{"compound": "Ir1 Ta1", "space_group": "Pmma", "system": "grain-boundary-free, perfectly rough surfaces (p = 0), orientationally averaged", "method": "PBEsol + a Boltzmann size-effect model", "remark": "not checked against measurements; its bulk resistivity comes from a calculation that missed its lab check; the lattice has imaginary phonons at 295 K in one or more functionals", "thin-film resistivity at 295 K and 5 nm thickness [μΩ-cm]": 42.0, "thin-film resistivity at 295 K and 10 nm thickness [μΩ-cm]": 36.8, "thin-film resistivity at 295 K and 20 nm thickness [μΩ-cm]": 34.3, "thin-film resistivity at 295 K and 50 nm thickness [μΩ-cm]": 32.9}
{"compound": "monoclinic CoGe", "system": "(010) single crystal, in-plane transport perpendicular to [001], fully diffuse surface scattering (p = 0)", "method": "r²SCAN + a Boltzmann size-effect model", "remark": "not checked against measurements; its bulk resistivity comes from a calculation that missed its lab check", "thin-film resistivity at 295 K and 5 nm thickness [μΩ-cm]": 115, "thin-film resistivity at 295 K and 10 nm thickness [μΩ-cm]": 82.9, "thin-film resistivity at 295 K and 20 nm thickness [μΩ-cm]": 65.7}